Computed values

Within DFT (r2SCAN), Hf-site Sc neighboring a H interstitial defect (Sc_Hf–H_i) in m-hafnia (q = 0) (remark: such values missed their lab check, which had only other elements; the frozen core may make Hf's shifts 10 to 20% too large) is found to have an initial-state ΔBE(Hf 4f) vs. defect-free crystal (single atom at r = 2.9 Å from defect center) of 0.09 eV, an initial-state Hf 4f core-level binding-energy shift relative to the perfect crystal (single atom 3.3 Å from the defect center, lower value of the 2 inequivalent sites at that distance) of -0.04 eV and a Hf 4f BE(defective) − BE(pristine), initial state only, single atom, higher-valued of 2 kinds of site at 3.3 Å from the defect centre of 0.23 eV.